{"compound": "ordered Ga₀.₂₅Al₀.₇₅As", "space_group": "No. 215", "method": "GLLB-SC", "average electron effective mass [m₀]": 0.16}
{"compound": "NaLiZnTe₂", "space_group": "No. 156", "system": "ε_biax = +3% in the (0001) plane, all other strains zero", "method": "HSE06", "calculated band gap E_g [eV]": 1.56}
{"compound": "AuPbBi", "space_group": "No. 156", "method": "MS0", "average volume per atom [Å³ per atom]": 28.2}
{"compound": "Mo₄GaTe₄Se₄", "space_group": "No. 216", "method": "SevenNet-0 (machine-learned potential)", "formation enthalpy [eV per atom]": -0.54}
{"compound": "RuNiCo₄", "space_group": "No. 12", "system": "cell parameters taken from RuIrCo₄", "method": "PBEsol", "density of states within about 0.2 eV of the Fermi energy [states/eV per atom]": 1.487, "electron spin polarization in an energy window around E_F [%]": -55.72, "highest spin moment of any atom [Bohr magnetons]": 1.951}
{"compound": "C₇H₆N₄Te", "space_group": "No. 2", "method": "r2SCAN+D4", "remark": "without LO-TO splitting", "top zone-centre optical mode [cm^-1]": 3165}
{"compound": "CaGeS₂O₈", "space_group": "No. 166", "method": "r2SCAN", "orientationally averaged effective hole mass (harmonic average) [m₀]": 1.390}
{"compound": "Ba₂Ru₂O₇", "space_group": "No. 227", "method": "PBEsol", "average volume per atom [Å³ per atom]": 13.7}
{"compound": "SrCuF₄", "space_group": "No. 63", "method": "PBEsol", "density of states within about 0.4 eV of the Fermi energy [states/eV per atom]": 0.319}
{"compound": "MgSc2O", "space_group": "R-3m", "method": "HSE12", "calculated band gap E_g [eV]": 0.00}
{"compound": "Pd₈Ga₆SnGe", "space_group": "No. 146", "system": "ε_biax = +1% in the (0001) plane, all other strains zero", "method": "PET-OMAD-S (machine-learned potential)", "E_strained − E_unstrained [meV/atom]": 2.661, "mean biaxial stress (tension positive) [GPa]": 2.761}
{"compound": "In4AlN3As2", "space_group": "Cm", "system": "+2% uniaxial strain along [010]", "method": "HSE06", "calculated band gap E_g [eV]": 0.00}
{"compound": "Re₃Se₂Te₄", "space_group": "No. 187", "method": "HSE06", "calculated band gap E_g [eV]": 0.00}
{"compound": "NiAgGa₄", "space_group": "No. 123", "system": "uniaxial strain ε = -3% along [001]", "method": "PBEsol+SOC", "calculated band gap E_g [eV]": 0.00}
{"compound": "Ti₃TaRu₃Co", "space_group": "No. 99", "method": "MACE-MPA-0 (machine-learned potential)", "formation enthalpy [eV per atom]": -0.59}
{"compound": "Rb4ZnCdGeSn", "space_group": "Cm", "system": "on the lattice of Rb4ZnCdPbSn", "method": "r2SCAN", "orientationally averaged effective hole mass (harmonic average) [m₀]": 1.032}